Simulation summary

GaAl2Zn6V3 in C2/m (at p = 8 GPa) was studied in PET-OMAD-S (machine-learned potential), where its lowest optical phonon at the zone centre (negative if imaginary) equals 124.1 cm⁻¹.

Ba2SiS4 in Ama2 was studied in r²SCAN (remark: without LO-TO splitting), where its top optical phonon equals 523 cm⁻¹.